When the reaction O-H* + Ru(tmm)(CO)3 → O-Ru(CO)3(tmm·H)* (Ru(tmm)(CO)3 = tricarbonyl(trimethylenemethane)ruthenium) at a full inhibitor layer of (dimethylamino)dimethyl(3,3,3-trifluoropropyl)silane (bound by SiMe2(C2H4CF3)(NMe2) + H* → SiC5H10F3* + C2H7N; 2.1 per nm²), less one molecule per cell, on amorphous SiO2 with 4.1×10¹⁴ OH/cm² (1.45 nm² supercell) is calculated with r2SCAN+rVV10 (remark: one patch of a glass that a learned potential made; the slab has a lower form), the reacting H-C distance at the transition state is 1.26 Å, the reacting Ru-O distance at the transition state is 2.86 Å, the reacting O-H distance at the transition state is 1.46 Å and the reacting Ru-C distance at the transition state is 2.58 Å.
We ran rev-vdW-DF2//r2SCAN+rVV10 on tricarbonyl(trimethylenemethane)ruthenium adsorbed on a full inhibitor layer of butyl(dimethylamino)dimethylsilane (bound by SiMe2(nBu)(NMe2) → SiC8H20N* + ½ H2; 1.3 per nm²) on clean (111) surface of copper (1.48 nm² supercell) (remark: not checked against measurements) and found that its molecular adsorption energy (negative if bound) is -0.57 eV.
We ran transition-state theory on rev-vdW-DF2//r2SCAN+rVV10 on the reaction [C4H7O]* + HfCl4 → Cl* + [C4H7O]HfCl3* at a full inhibitor layer of butanal (bound by butanal → C4H7O* + ½ H2; 5.6 per nm²), less one molecule per cell, on bare TiN(100) (1.78 nm² cell, gas at 10 Pa) (remark: not checked against measurements; from a constrained structure, not a true saddle; in the adsorbed product the ligand only bridges to the surface; the rate leaves out the wait in a deeper state, so may be far too fast; the top may be a constrained point on the way into the layer; the top of the way in, as none of the reaction's own was located; with estimated vibrations) and found that its log10 of the reverse rate constant in s⁻¹ (250 °C) is -2.5.
We ran r2SCAN+rVV10 on bis(acetylacetonato)dioxomolybdenum adsorbed on a full inhibitor layer of acetic acid (bound by AcOH → C2H3O2* + ½ H2; 7.4 per nm²) on clean (110) surface of tungsten (1.48 nm² supercell) (remark: not checked against measurements) and found that its molecular adsorption energy (negative if bound) is -0.82 eV.